Computed values

the Sc-Rh-Zn compound Sc2RhZn (Fm-3m) was studied in DFT-PBEsol, where its E_f equals -0.66 eV atom⁻¹. TiRu4Zn2Ge (titanium ruthenium zinc germanide) (P4/mmm) was studied in DFT-PBEsol, where its E_f equals -0.28 eV atom⁻¹.